Ir4SiGe3 in R3 was studied in DFT (PBEsol) (remark: doubtful), where its DOS near EF (about ±0.2 eV) equals 0.121 states/eV per atom.

Sn3S5Se in P3m1 was studied in DFT (PBE) (remark: doubtful: it includes the strain energy of another functional's geometry), where its E_f equals -0.36 eV per atom.